When Cl₂HK (C2/c, #15) is calculated with HSE, the calculated energy band gap is 6.73 eV. When Ir₃V (Pm3̄m, #221) is calculated with RPA@PBEsol (remark: doubtful: it includes the strain energy of another functional's geometry), the formation energy from the elements is -0.51 eV atom⁻¹. We ran r2SCAN+SOC on Hf3C2N (P-3m1) (+1.8% shear strain between [0001] and [1-100]) and found that its electronic DOS in a window of about ±0.2 eV centered on the Fermi energy is 0.148 states/eV per atom, its E_strained − E_unstrained is 2.431 meV atom⁻¹ and its shearing stress (τ) is 3.623 GPa. We ran PET-OMAD-S (machine-learned potential) on Te₈Tl₃Y₃Zr (R3̄m, #166) and found that its softest optical mode frequency at q = 0 (negative if unstable) is 28.04 cm⁻¹.